Simulation summary

r2SCAN+U run on VOF2 (space group Cc) finished: separation of the two highest valence bands in the VBM spin channel = 0.00 eV
r2SCAN+U run on cerium uranium vanadium oxide CeUVO6 (space group P-31c) finished: separation of the two highest valence bands in the VBM spin channel = 0.00 eV, absolute VBM↑–VBM↓ separation = 2.36 eV